crystal & symmetry & case & experimental value & functional & remark & result \\
\hline
HfPdAgAl & P$\bar{4}$2m, No. 111 & - & - & DFT-HSE06 & - & density of states within about 0.4 eV of the Fermi energy 0.312 states/eV per atom \\
AgAuAl$_2$S$_4$ & P222$_1$, No. 17 & - & - & PET-OMat-S+D3(BJ) (machine-learned potential) & - & cell volume per atom 21 Å^3/atom \\
Hf8Ru3Au & P4/mmm & - & - & DFT-HSE06 & - & E$_f$ -0.5 eV per atom \\
Ge$_4$Si$_3$C & R3m, No. 160 & +3% biaxial strain in the (11-20) plane & - & v2-sregTM & - & calculated band gap 0.0 eV \\
Nb$_3$Pt$_4$ & I4/mmm, No. 139 & - & - & MGGAC & - & calculated band gap 0.0 eV \\
cotunnite-type stannous chloride & - & - & band gap 3.9 eV & HLE17 & - & calculated minimum vertical band gap 3.622 eV \\
Rh$_3$Ni$_3$Cu$_2$Al$_8$ & P4/mmm, No. 123 & - & - & PET-OMat-S (machine-learned potential) & - & elastic modulus C$_{44}$ 106.5 GPa; Voigt-Reuss-Hill Poisson ratio ν$_{VRH}$ 0.318; longitudinal acoustic velocity (polycrystalline average) 6.054 km/s; isotropic aggregate V$_S$ 3.130 km/s; elastic-constant Debye temperature T$_D$ 444.4 K \\
CoPb$_2$ & C2/m, No. 12 & - & - & optB86b-vdW & - & density of states within about 0.2 eV of the Fermi energy 0.789 states/eV per atom; spin polarization near E$_F$ -34.18 %; maximum local spin moment 0.982 μB \\
VRe & P2$_1$/m, No. 11 & - & - & DFT-PBEsol & - & cell volume per atom 14 Å^3/atom \\
Pb$_2$Sn$_2$HgS$_5$ & Cm, No. 8 & +1.5% biaxial strain in the (001) plane & - & DFT-r2SCAN & - & E$_{strain}$ 1.839 meV/atom; mean in-plane normal stress in the tension-positive convention 0.776 GPa \\
BaCd$_3$O$_4$ & Cmmm, No. 65 & - & - & DFT-HSE06 & - & calculated band gap 0.9 eV \\
V3Ta4 & R-3 & - & - & DFT-PBEsol & - & cell volume per atom 16 Å^3/atom \\
Hf3GeO8 & Cmmm & - & - & DFT-HSE06 & - & calculated minimum vertical band gap 2.831 eV \\
LiCo$_2$Si & Fm$\bar{3}$m, No. 225 & - & - & DFT-HSE06 & doubtful: it includes the strain energy of another functional's geometry & E$_f$ -0.2 eV per atom \\
fcc palladium & - & - & - & PBEsol+DMFT & - & largest long-lived d-shell local moment in the paramagnetic state 0.138 μB; largest instantaneous d-shell moment m$_{inst}$ 0.738 μB; effective mass enhancement 1.302 \\
Cd3Be2STe4 & Cm & - & - & HSE12s & - & calculated band gap 2.0 eV \\